DFT results

bare, unpassivated (001) surface of the monoclinic polymorph of HfO2, surface Hf atom (bonded to 6 O; 0.8 Å below the adsorbate-free surface's top heavy atom) beside intact adsorbed iPrOH, coverage = 0.95/nm2
functional: HSE06 ΔSCF on r²SCAN+rVV10 geometries
remark: its lab check passed, but had no case like this; the surface is metastable, as it has a lower form; its calibration, in a metal, may not carry over; at best metastable, as a reacted form is lower; a bond of the surface opens; less sure for a transition metal in a compound
EB(Hf 4f7/2) (adsorbate-free surface E_vac = 0, calibrated to one experimental line): 21.91 eV